{"compound": "Ni3IrSi8", "space_group": "P4/mmm, no. 123", "method": "TPSS", "D(E) averaged from about 0.4 eV below to about 0.4 eV above EF [states/eV per atom]": 0.195}
{"compound": "Ag2In", "space_group": "Pmm2", "system": "+2.4% biaxial strain in the (100) plane, other dimensions held", "method": "PBE+D3", "D(E) averaged from about 0.4 eV below to about 0.4 eV above EF [states/eV per atom]": 0.294, "mean biaxial stress (tension positive) [GPa]": 3.355}
{"compound": "FeNbAs2Cl2", "space_group": "P-6m2", "system": "spins alternating (10-10) planes", "method": "PBE", "D(E) averaged from about 0.4 eV below to about 0.4 eV above EF [states/eV per atom]": 0.460, "maximum site-projected spin moment [Bohr magnetons]": 1.648}
{"compound": "WNbTa2O8", "space_group": "C2/m, no. 12", "method": "PBE", "D(E) averaged from about 0.4 eV below to about 0.4 eV above EF [states/eV per atom]": 0.454}